{"compound": "H₃OI", "space_group": "R3m, no. 160", "method": "sX-LDA", "remark": "doubtful: it relaxed to a cell whose proportions differ from the given one's by over 8%", "volume [Å³ per atom]": 15.3}
{"compound": "Y₂HfIn₂", "space_group": "Immm, no. 71", "method": "r²SCAN", "volume [Å³ per atom]": 27.1}